Calculated properties

We ran r²SCAN on WO3 (Pm-3m) and found that its total magnetic moment per atom is 0.0 μB per atom.

When Li6Mn5O12 (P-31m) is calculated with r2SCAN+U (remark: the magnetic order is undecided), the total magnetic moment per atom is 0.2 μB per atom.

When LiOs2P2 (I4/mmm) is calculated with PBE, the total magnetic moment per atom is 0.0 μB per atom.

When Se8IBr (P1) is calculated with r2SCAN+rVV10, the total magnetic moment per atom is 0.0 μB per atom.

We ran r2SCAN+rVV10 on CaMgFe4P4 (P4/mmm) and found that its total magnetic moment per atom is 0.0 μB per atom.

We ran r²SCAN on Rh2ZrIn (Fm-3m) (remark: the magnetic order is undecided) and found that its total magnetic moment per atom is 0.1 μB per atom.

We ran r2SCAN+rVV10 on PbCdO2 (P3121) and found that its total magnetic moment per atom is 0.0 μB per atom.

When (H3O)Na2(HF)(HF2)2F (C2/m) is calculated with r2SCAN+rVV10, the total magnetic moment per atom is 0.0 μB per atom.

We ran r²SCAN on LuHfTaO6 (Pc) and found that its total magnetic moment per atom is 0.0 μB per atom.

When Mg2VNi3Sb3 (P3m1) is calculated with PBE, the total magnetic moment per atom is 0.0 μB per atom.

We ran r2SCAN+rVV10 on PtRuF6 (R-3) and found that its total magnetic moment per atom is 0.0 μB per atom.

When HfTeS (Cm) is calculated with r2SCAN+rVV10, the total magnetic moment per atom is 0.0 μB per atom.

We ran r²SCAN on Na4SrP2 (R-3m) and found that its total magnetic moment per atom is 0.0 μB per atom.

We ran r²SCAN on Y2Pt2HgPb2 (P-4m2) and found that its total magnetic moment per atom is 0.0 μB per atom.

When cubic perovskite CsCaCl3 (Pm-3m) is calculated with r2SCAN0, the total magnetic moment per atom is 0.0 μB per atom.

We ran r2SCAN+rVV10 on FeSeI (P21/c) and found that its total magnetic moment per atom is 0.0 μB per atom.

We ran HSEsol on vacancy-ordered double perovskite Cs2SnCl6 and found that its total magnetic moment per atom is 0.0 μB per atom.

When SrCaAgZn (F-43m) is calculated with r²SCAN, the total magnetic moment per atom is 0.0 μB per atom.

When Li2Sc (P6/mmm) is calculated with PBE, the total magnetic moment per atom is 0.2 μB per atom.

We ran r²SCAN on YCuGeH (P-3m1) and found that its total magnetic moment per atom is 0.0 μB per atom.

We ran r2SCAN+U+rVV10 on KMnO2 (Cmc21) and found that its total magnetic moment per atom is 0.0 μB per atom.

When BrCl (P1) is calculated with r2SCAN+rVV10, the total magnetic moment per atom is 0.0 μB per atom.

We ran vdW-DF-cx on Sm(OH)Se·H2O (Cm) (remark: 4f moments left out) and found that its total magnetic moment per atom is 0.0 μB per atom.

When Pb5O4S (P4/nmm) is calculated with r2SCAN+rVV10, the total magnetic moment per atom is 0.0 μB per atom.